{"formula": "diamond cubic Si", "sg": "Fd-3m", "case": "interstitial Y, charge 0, spin 3/2, about Td symmetry, nucleus: Si with 4 Si at 2.30 to 2.35 Å, 4.86 Å from the atom with the most spin, mean of 4 alike", "xc": "DD-PBE0 on HSE06 geometries", "remark": "the ground state is unsure; probably depends on the cell's size", "net spin on the atom (in its Voronoi cell) [electrons]": 0.014}